Calculated properties

Q: What does HSE06 give for the P–H complex (P_Si–H_i) in zinc-blende Si0.5Ge0.5 (an ordered alloy, charge +1, spin 1/2, about C3v symmetry, nucleus: Ge with 4 Si at 2.39 to 2.40 Å, 3.62 Å from the atom with the most spin, mean of 3 alike) (remark: this charge is never the stable one; the isotropic part lacks core polarization)?
A: The a_iso(⁷³Ge) is -11.7 MHz and the ⁷³Ge anisotropic hf coupling A_aniso (A∥ = A_iso + 2A_aniso) is -0.99 MHz.

Q: What does r²SCAN on HSE06 geometries give for the Ge–N complex (Ge_Si–N_i) in silicon-I (charge 0, spin 1/2, about Cs symmetry, nucleus: Ge with 4 Si at 2.41 to 2.49 Å, part of the defect, 3.98 Å from the atom with the most spin) (remark: the isotropic part lacks core polarization)?
A: The a_iso(⁷³Ge) is -0.25 MHz and the ⁷³Ge anisotropic hf coupling A_aniso (A∥ = A_iso + 2A_aniso) is 0.04 MHz.

Q: What does DD-PBE0 on HSE06 geometries give for Ge on Ga's site next to a vacancy of Ga in wurtzite GaN (space group P63mc) (charge 0, spin 1, about C1 symmetry, nucleus: Ge with 4 N at 1.79 to 1.91 Å, part of the defect, 5.12 Å from the atom with the most spin) (remark: the isotropic part lacks core polarization)?
A: The a_iso(⁷³Ge) is 0.17 MHz and the ⁷³Ge anisotropic hf coupling A_aniso (A∥ = A_iso + 2A_aniso) is -0.02 MHz.

Q: What does r²SCAN on HSE06 geometries give for the vacancy–F complex (v_Ge–F_i) in alpha-germanium (at the measured lattice, charge -2, spin 1/2, about C1 symmetry, nucleus: Ge with 4 Ge at 2.45 to 2.49 Å, 7.57 Å from the atom with the most spin) (remark: probably depends on the cell's size; sensitive to the k-mesh; the isotropic part lacks core polarization)?
A: The a_iso(⁷³Ge) is -10.8 MHz and the ⁷³Ge anisotropic hf coupling A_aniso (A∥ = A_iso + 2A_aniso) is -1.89 MHz.

Task: estimate the HSE06 result for N on O's site next to interstitial H in rutile GeO2 (space group P42/mnm) (charge +1, spin 1/2, about Cs symmetry, nucleus: Ge with 5 O at 1.82 to 2.05 Å and 1 N at 1.90 Å, 1.9 Å from the atom with the most spin, mean of 2 alike) (remark: the isotropic part lacks core polarization).
Answer: a_iso(⁷³Ge) 21.5 MHz and ⁷³Ge anisotropic hf coupling A_aniso (A∥ = A_iso + 2A_aniso) 0.48 MHz

Task: estimate the PBEsol on HSE06 geometries result for the Ge–H complex (Ge_Si–H_i) in α-quartz silica (space group P3221, no. 154) (charge 0, spin 1/2, about C1 symmetry, nucleus: Ge with 3 O at 1.74 to 1.80 Å, part of the defect and with the most spin) (remark: this charge is never the stable one; the isotropic part lacks core polarization).
Answer: a_iso(⁷³Ge) -692 MHz and ⁷³Ge anisotropic hf coupling A_aniso (A∥ = A_iso + 2A_aniso) -18.5 MHz

Q: What does r²SCAN on HSE06 geometries give for Ge at the N position (GeN) in 2H-aluminum nitride (charge +1, spin 1, about Cs symmetry, nucleus: Ge with 4 Al at 2.28 to 2.42 Å, part of the defect and with the most spin) (remark: the isotropic part lacks core polarization)?
A: The a_iso(⁷³Ge) is 11.9 MHz and the ⁷³Ge anisotropic hf coupling A_aniso (A∥ = A_iso + 2A_aniso) is 16.5 MHz.

Q: What does PBEsol on HSE06 geometries give for the Ge–O complex (GeSi–ON) in beta-silicon nitride (charge 0, spin 1/2, on the N site with 3 Si at a mean 1.73 Å, about Cs symmetry, nucleus: Ge with 3 N at 1.84 to 1.86 Å, part of the defect and with the most spin) (remark: this charge is never the stable one; the isotropic part lacks core polarization)?
A: The a_iso(⁷³Ge) is -495 MHz and the ⁷³Ge anisotropic hf coupling A_aniso (A∥ = A_iso + 2A_aniso) is -19.4 MHz.

Task: estimate the HSE06 result for Ge on Al's site next to a vacancy of Al in α-Al2O3 (space group R-3c) (charge 0, spin 1, about C1 symmetry, nucleus: Ge with 6 O at 1.84 to 1.95 Å, part of the defect, 3.81 Å from the atom with the most spin) (remark: the ground state is unsure; the isotropic part lacks core polarization).
Answer: a_iso(⁷³Ge) 0.21 MHz and ⁷³Ge anisotropic hf coupling A_aniso (A∥ = A_iso + 2A_aniso) -0.03 MHz